Calculated properties

| formula | space group | system | method | volume [Å³/atom] |
|---|---|---|---|---|
| ordered ZnSe0.5Te0.5 | P3m1 | pressure: 2 GPa | HSE06 hybrid DFT | 25.2 |